Calculated properties

S at an O vacancy near the interface of SiO$_2$ with the polar faces of 4H-SiC, 0.9 Å into the amorphous SiO2 from interface 1, the Si face, (0001), of 4H-SiC against SiO2 by HSE06 (remark: one site in one model; one charge is only metastable; its rebonding leaves an atom further out short of a bond; this method missed its lab check) -> E(+2/+1) − E$_V$ in terms of the 4H-SiC valence band edge -0.30 eV
near-interfacial O_i defect in the Al$_2$O$_3$-on-4H-SiC(0001) structure, 0.4 Å into the amorphous Al2O3 from interface 2, the C face, (000-1), of 4H-SiC against Al2O3, bonded to 1 C + 2 Si at charge +2, bonded to 1 Al + 1 C at charge -2 by TASK (remark: one site in one model; one charge is only metastable; its depth differs with its charge; the same calculation in HSE06 missed its lab check) -> E(+2/0) − E$_V$ in terms of the 4H-SiC valence band edge -0.12 eV